First-principles data

Task: estimate the HSE06 on r2SCAN+rVV10 geometries result for a Pca2_1 HfO₂ (101) slab in vacuum (8 cation layers) (polar axis along c, 1 O replaced by NH on each surface per 36 Å² cell) (remark: not checked against measurements).
Answer: bulk energy difference ΔE, parent phase minus monoclinic (P21/c) phase 72.4 meV per cation

Task: estimate the HSE06 on r2SCAN+rVV10 geometries result for an unsupported c-ZrO₂(111) film (P4̄3m, 2 cation layers) (no adsorbates) (remark: not checked against measurements).
Answer: bulk energy difference ΔE, parent phase minus monoclinic (P21/c) phase 124.0 meV per cation